Simulation summary

substitutional W (Ni site) at the (101) twin boundary of NiSi in the MnP structure, segregant areal density 0.99 nm^-2
functional: RPBE
remark: not checked against measurements; a lower structure may exist
segregation energy from the same sort of site in bulk NiSi (negative if bound) (most stable site): -0.15 eV